First-principles data

Ag1 Cu1 Sr2 (P4/mmm) by r²SCAN -> mean atomic volume 28.0 Å^3/atom